Computed values

Formula  System  Functional  Remark  Result
a-Ga2O3  O atom (bonded to 3 Ga; 2.75 Å from the defect) at an O vacancy holding two H (charge +2; as one H on metal and a hydroxyl; the missing O was bonded to 3 Ga; nearest metals Ga at 1.7 Å, Ga at 2.1 Å, Ga at 2.9 Å, Ga at 3.3 Å and Ga at 3.4 Å)  HSE06 on r2SCAN geometries  such values missed their lab check; a learned potential made the glass  oxygen-17 quadrupolar coupling C_Q 6.42 MHz
amorphous In-Zn oxide (In:Zn = 1:2)  O atom (bonded to 1 In and 3 Zn; 3.40 Å from the defect) at an O vacancy (charge 0; the missing O was bonded to 2 In and 2 Zn; nearest metals In at 1.5 Å, Zn at 1.9 Å, Zn at 2.4 Å, In at 2.5 Å and Zn at 2.9 Å)  r²SCAN  such values missed their lab check; a learned potential made the glass; includes a lasting rearrangement of the glass; the sign means little, as η is near 1  oxygen-17 quadrupolar coupling C_Q -2.61 MHz; quadrupole asymmetry parameter η 0.91
amorphous oxide of Ga and Zn in the atomic ratio 1:1  O atom (bonded to 1 Ga and 2 Zn at 1.83 to 1.99 Å), melt-quench model no. 6, without defects  r²SCAN  such values missed their lab check; a learned potential made the glass; the sign means little, as η is near 1  oxygen-17 quadrupolar coupling C_Q 3.99 MHz; quadrupole asymmetry parameter η 0.98
underdense amorphous InGaZnO4 of density 5.53 g/cm³  O atom (bonded to 1 In, 1 Ga and 1 Zn; to 1 In, 1 Ga and 2 Zn without the defect; 3.11 Å from the defect) at an O vacancy with one H 2.2 Å away (charge -1; as H on metal; the missing O was bonded to 2 In and 1 Ga; the metals nearest to the vacant site are In at 1.4 Å, In at 1.9 Å, Ga at 2.9 Å, Zn at 3.0 Å and Ga at 3.1 Å)  r²SCAN  such values missed their lab check; a learned potential made the glass; it may ionize in a larger cell; metals trap two of the electrons, and in HSE06 such forms are almost never as stable as charge +1  oxygen-17 quadrupolar coupling C_Q 3.86 MHz; quadrupole asymmetry parameter η 0.25
a-In2O3  O atom (bonded to 3 In at 2.09 to 2.15 Å), melt-quench model no. 5, without defects  r²SCAN  such values missed their lab check; a learned potential made the glass  oxygen-17 quadrupolar coupling C_Q 4.55 MHz; quadrupole asymmetry parameter η 0.66
amorphous In-Ga oxide (In:Ga = 1:5)  O atom (bonded to 1 In and 2 Ga; 1.77 Å from the defect) at interstitial H (charge +1; as a hydroxyl; nearest metals Ga at 2.3 Å, Ga at 2.5 Å, Ga at 2.6 Å, Ga at 2.7 Å and Ga at 2.9 Å)  LAK on r2SCAN geometries  such values missed their lab check; a learned potential made the glass  oxygen-17 quadrupolar coupling C_Q 3.82 MHz
amorphous In-Zn oxide (In:Zn = 2:1)  O atom (bonded to 4 In; 3.06 Å from the defect) at interstitial H (charge -1; as a hydroxyl; nearest metals In at 2.4 Å, In at 2.7 Å, In at 2.7 Å, In at 3.3 Å and In at 3.4 Å)  r²SCAN  such values missed their lab check; a learned potential made the glass; it may ionize in a larger cell; metals trap two of the electrons, and in HSE06 such forms are almost never as stable as charge +1  oxygen-17 quadrupolar coupling C_Q 0.67 MHz; quadrupole asymmetry parameter η 0.46
amorphous In-Ga-Zn oxide (In:Ga:Zn = 1:2:1)  O atom (bonded to 1 In and 3 Zn; 2.29 Å from the defect) at an O vacancy holding two H (charge +2; as one H on metal and a hydroxyl; the missing O was bonded to 2 Ga and 1 Zn; nearest metals Ga at 1.6 Å, Zn at 2.7 Å, Ga at 2.8 Å, Ga at 2.8 Å and Ga at 3.1 Å)  HSE06 on r2SCAN geometries  such values missed their lab check; a learned potential made the glass  oxygen-17 quadrupolar coupling C_Q -2.77 MHz
amorphous oxide of Ga and Zn in the atomic ratio 5:1  O atom (bonded to 2 Ga and 1 Zn; 2.72 Å from the defect) at interstitial H (charge -1; as H on metal; nearest metals Zn at 1.7 Å, Ga at 1.7 Å, Zn at 2.5 Å, Ga at 2.9 Å and Ga at 3.1 Å)  HSE06 on r2SCAN geometries  such values missed their lab check; a learned potential made the glass; usually not the lowest form at this charge  oxygen-17 quadrupolar coupling C_Q -5.67 MHz
amorphous oxide of In and Ga in the atomic ratio 2:1  O atom (neighbours In at 2.04 Å (which has 5 O), In at 2.09 Å (6 O), In at 2.13 Å (5 O); 2.42 Å from the defect) at interstitial H (charge -1; as H on metal; nearest metals In at 1.8 Å, In at 2.0 Å, In at 3.0 Å, In at 3.4 Å and Ga at 3.5 Å)  r²SCAN  such values missed their lab check; a learned potential made the glass; usually not the lowest form at this charge; includes a lasting rearrangement of the glass  oxygen-17 quadrupolar coupling C_Q 6.79 MHz; quadrupole asymmetry parameter η 0.18
amorphous In-Ga-Zn-O (In:Ga:Zn = 5:1:6)  O atom (bonded to 3 In and 1 Zn; 2.90 Å from the defect) at an O vacancy holding one H (charge -1; as H on metal; the missing O was bonded to 3 In and 1 Ga; nearest metals In at 2.2 Å, In at 2.6 Å, Ga at 2.7 Å, In at 2.8 Å and In at 3.3 Å)  r²SCAN  such values missed their lab check; a learned potential made the glass; it may ionize in a larger cell; metals trap two of the electrons, and in HSE06 such forms are almost never as stable as charge +1  oxygen-17 quadrupolar coupling C_Q -2.93 MHz; quadrupole asymmetry parameter η 0.21
amorphous In-Ga oxide (In:Ga = 3:1)  O atom (bonded to 2 In and 1 Ga; to 2 In and 2 Ga without the defect; 2.48 Å from the defect) at an O vacancy with one H 3.7 Å away (charge -1; as H on metal; the missing O was bonded to 2 In and 1 Ga; the metals nearest to the vacant site are In at 2.0 Å, In at 2.0 Å, In at 3.4 Å, In at 3.4 Å and In at 3.5 Å)  r²SCAN  such values missed their lab check; a learned potential made the glass; metals trap two of the electrons, and in HSE06 such forms are almost never as stable as charge +1  oxygen-17 quadrupolar coupling C_Q 4.36 MHz; quadrupole asymmetry parameter η 0.38
amorphous In-Ga-Zn-O (In:Ga:Zn = 1:4:1)  O atom (bonded to 3 Ga; 2.89 Å from the defect) at an O vacancy (charge +2; the missing O was bonded to 2 Ga and 1 Zn; nearest metals Ga at 2.2 Å, Zn at 2.5 Å, Ga at 2.9 Å, Ga at 3.0 Å and Ga at 3.2 Å)  HSE06 on r2SCAN geometries  such values missed their lab check; a learned potential made the glass; includes a lasting rearrangement of the glass  oxygen-17 quadrupolar coupling C_Q 6.04 MHz
amorphous In-Ga-Zn-O (In:Ga:Zn = 1:3:2)  O atom (bonded to 2 Ga and 1 Zn at 1.85 to 2.00 Å), melt-quench model no. 8, without defects  r²SCAN  such values missed their lab check; a learned potential made the glass  oxygen-17 quadrupolar coupling C_Q 4.99 MHz; quadrupole asymmetry parameter η 0.28
amorphous oxide of In and Zn in the atomic ratio 1:1  O atom (bonded to 1 In and 2 Zn; 3.07 Å from the defect) at an O vacancy holding one H (charge -1; as H on metal; the missing O was bonded to 1 In and 2 Zn; nearest metals Zn at 1.7 Å, In at 1.9 Å, Zn at 2.0 Å, Zn at 3.1 Å and Zn at 3.4 Å)  HSE06 on r2SCAN geometries  such values missed their lab check; a learned potential made the glass; it may ionize in a larger cell; metals trap two of the electrons, and in HSE06 such forms are almost never as stable as charge +1  oxygen-17 quadrupolar coupling C_Q 4.97 MHz
amorphous In-Ga-Zn-O (In:Ga:Zn = 3:1:1)  O atom (bonded to 3 In at 2.10 to 2.15 Å), melt-quench model no. 8, without defects  HSE06 on r2SCAN geometries  such values missed their lab check; a learned potential made the glass  oxygen-17 quadrupolar coupling C_Q 3.45 MHz
amorphous In-Ga-Zn-O (In:Ga:Zn = 3:2:1)  O atom (bonded to 3 In and 1 Zn; 3.20 Å from the defect) at an O vacancy holding one H (charge +1; as H on metal; the missing O was bonded to 1 In, 1 Ga and 2 Zn; nearest metals In at 2.0 Å, Zn at 2.1 Å, Zn at 2.3 Å, Ga at 2.5 Å and In at 3.6 Å)  r²SCAN  such values missed their lab check; a learned potential made the glass; includes a lasting rearrangement of the glass; the sign means little, as η is near 1  oxygen-17 quadrupolar coupling C_Q 2.43 MHz; quadrupole asymmetry parameter η 0.94
amorphous oxide of Ga and Zn in the atomic ratio 1:2  O atom (bonded to 1 Ga and 3 Zn; 3.99 Å from the defect) at interstitial H (charge -1; as H on metal; nearest metals Zn at 1.7 Å, Ga at 1.7 Å, Zn at 2.7 Å, Zn at 3.0 Å and Zn at 3.1 Å)  LAK on r2SCAN geometries  such values missed their lab check; a learned potential made the glass; usually not the lowest form at this charge  oxygen-17 quadrupolar coupling C_Q 2.94 MHz
amorphous In-Ga-Zn-O (In:Ga:Zn = 2:1:3)  O atom (bonded to 3 In and 1 Ga; 2.60 Å from the defect) at an O vacancy holding one H (charge -1; as H on metal; the missing O was bonded to 3 In; nearest metals In at 2.1 Å, In at 2.6 Å, In at 2.6 Å, Ga at 2.6 Å and Ga at 3.1 Å)  r²SCAN  such values missed their lab check; a learned potential made the glass; the structure isn't a minimum in HSE06; it may ionize in a larger cell; metals trap two of the electrons, and in HSE06 such forms are almost never as stable as charge +1  oxygen-17 quadrupolar coupling C_Q 2.64 MHz; quadrupole asymmetry parameter η 0.81
amorphous In-Ga-Zn-O (In:Ga:Zn = 2:3:1)  O atom (bonded to 2 In and 1 Ga; 3.19 Å from the defect) at interstitial H (charge +1; as a hydroxyl; nearest metals Ga at 2.4 Å, Ga at 2.7 Å, Ga at 2.7 Å, Ga at 3.4 Å and In at 3.5 Å)  r²SCAN  such values missed their lab check; a learned potential made the glass  oxygen-17 quadrupolar coupling C_Q 5.24 MHz; quadrupole asymmetry parameter η 0.35
amorphous oxide of In and Ga in the atomic ratio 1:2  O atom (bonded to 2 In and 1 Ga; 3.87 Å from the defect) at an O vacancy (charge 0; the missing O was bonded to 3 Ga; nearest metals Ga at 1.6 Å, Ga at 2.0 Å, Ga at 2.1 Å, In at 3.3 Å and Ga at 3.4 Å)  LAK on r2SCAN geometries  such values missed their lab check; a learned potential made the glass; includes a lasting rearrangement of the glass; the sign means little, as η is near 1  oxygen-17 quadrupolar coupling C_Q 3.80 MHz
amorphous oxide of Ga and Zn in the atomic ratio 1:5  O atom (bonded to 1 Ga and 3 Zn; to 1 Ga and 2 Zn without the defect; 2.74 Å from the defect) at an O vacancy holding two H (charge 0; as two H on metals; the missing O was bonded to 1 Ga and 3 Zn; nearest metals Ga at 1.6 Å, Zn at 2.1 Å, Zn at 2.2 Å, Zn at 3.0 Å and Zn at 3.5 Å)  r²SCAN  such values missed their lab check; a learned potential made the glass; includes a lasting rearrangement of the glass  oxygen-17 quadrupolar coupling C_Q -1.13 MHz; quadrupole asymmetry parameter η 0.63
amorphous In-Ga-Zn-O (In:Ga:Zn = 3:1:2)  O atom (bonded to 2 In and 1 Ga; 3.32 Å from the defect) at an O vacancy with one H 2.8 Å away (charge -1; as H on metal; the missing O was bonded to 1 In, 1 Ga and 2 Zn; the metals nearest to the vacant site are Ga at 1.5 Å, In at 1.8 Å, Zn at 2.7 Å, Zn at 2.9 Å and Zn at 3.0 Å)  r²SCAN  such values missed their lab check; a learned potential made the glass; it may ionize in a larger cell; metals trap two of the electrons, and in HSE06 such forms are almost never as stable as charge +1  oxygen-17 quadrupolar coupling C_Q 5.71 MHz; quadrupole asymmetry parameter η 0.09
amorphous oxide of In and Ga in the atomic ratio 1:1  O atom (bonded to 3 Ga at 1.86 to 1.97 Å), melt-quench model no. 6, without defects  HSE06 on r2SCAN geometries  such values missed their lab check; a learned potential made the glass  oxygen-17 quadrupolar coupling C_Q 5.41 MHz
amorphous In-Ga-Zn-O (In:Ga:Zn = 10:1:1)  O atom (bonded to 4 In; 2.87 Å from the defect) at an O vacancy with one H 2.5 Å away (charge -1; as H on metal; the missing O was bonded to 2 In and 1 Ga; the metals nearest to the vacant site are In at 1.4 Å, Ga at 1.6 Å, In at 2.2 Å, In at 3.2 Å and In at 3.5 Å)  HSE06 on r2SCAN geometries  such values missed their lab check; a learned potential made the glass; metals trap two of the electrons, and in HSE06 such forms are almost never as stable as charge +1  oxygen-17 quadrupolar coupling C_Q 2.80 MHz
amorphous In-Ga-Zn-O (In:Ga:Zn = 1:1:2)  O atom (bonded to 2 In, 1 Ga and 1 Zn; 3.19 Å from the defect) at an O vacancy (charge 0; the missing O was bonded to 1 In and 2 Zn; nearest metals Zn at 1.6 Å, Zn at 1.6 Å, In at 2.1 Å, Zn at 2.8 Å and In at 3.0 Å)  r²SCAN  such values missed their lab check; a learned potential made the glass  oxygen-17 quadrupolar coupling C_Q 2.30 MHz; quadrupole asymmetry parameter η 0.69
amorphous oxide of In and Zn in the atomic ratio 1:5  O atom (bonded to 4 Zn; 3.84 Å from the defect) at an O vacancy holding one H (charge +1; as H on metal; the missing O was bonded to 2 In and 2 Zn; nearest metals Zn at 2.0 Å, In at 2.2 Å, Zn at 2.3 Å, In at 2.4 Å and In at 2.8 Å)  HSE06 on r2SCAN geometries  such values missed their lab check; a learned potential made the glass  oxygen-17 quadrupolar coupling C_Q 2.23 MHz
amorphous oxide of In and Zn in the atomic ratio 5:1  O atom (bonded to 3 In and 1 Zn at 2.13 to 2.27 Å), melt-quench model no. 5, without defects  HSE06 on r2SCAN geometries  such values missed their lab check; a learned potential made the glass  oxygen-17 quadrupolar coupling C_Q -2.96 MHz
amorphous In-Ga-Zn oxide (In:Ga:Zn = 1:3:6)  O atom (bonded to 1 Ga and 3 Zn; to 1 Ga and 2 Zn without the defect; 2.46 Å from the defect) at interstitial H (charge -1; as H on metal; nearest metals Zn at 1.7 Å, Ga at 1.7 Å, Zn at 2.5 Å, Zn at 2.9 Å and Zn at 3.1 Å)  r²SCAN  such values missed their lab check; a learned potential made the glass; usually not the lowest form at this charge  oxygen-17 quadrupolar coupling C_Q 3.01 MHz; quadrupole asymmetry parameter η 0.88
amorphous Ga-Zn oxide (Ga:Zn = 2:1)  O atom (bonded to 2 Ga and 1 Zn; 2.90 Å from the defect) at an O vacancy holding one H (charge +1; as H on metal; the missing O was bonded to 3 Ga; nearest metals Ga at 1.6 Å, Ga at 2.2 Å, Ga at 2.7 Å, Zn at 3.2 Å and Ga at 3.5 Å)  LAK on r2SCAN geometries  such values missed their lab check; a learned potential made the glass  oxygen-17 quadrupolar coupling C_Q 4.04 MHz
amorphous oxide of In and Zn in the atomic ratio 1:3  O atom (bonded to 1 In and 3 Zn; 3.51 Å from the defect) at an O vacancy (charge +2; the missing O was bonded to 4 Zn; nearest metals Zn at 1.9 Å, Zn at 2.1 Å, Zn at 2.4 Å, Zn at 2.9 Å and Zn at 2.9 Å)  LAK on r2SCAN geometries  such values missed their lab check; a learned potential made the glass  oxygen-17 quadrupolar coupling C_Q -2.29 MHz
amorphous In-Ga-Zn oxide (In:Ga:Zn = 2:1:1)  O atom (bonded to 2 In and 1 Ga; 2.84 Å from the defect) at an O vacancy (charge 0; the missing O was bonded to 3 In and 1 Zn; nearest metals Zn at 1.5 Å, In at 2.1 Å, In at 2.1 Å, In at 2.6 Å and In at 3.5 Å)  HSE06 on r2SCAN geometries  such values missed their lab check; a learned potential made the glass; it may ionize in a larger cell  oxygen-17 quadrupolar coupling C_Q 4.96 MHz